{"formula": "(100)-oriented Mg4 Mn1 S1 Te4 surface", "sg": "I-4", "case": "9.8 Å film", "xc": "HISS", "VBM depth below vacuum [eV]": 6.0}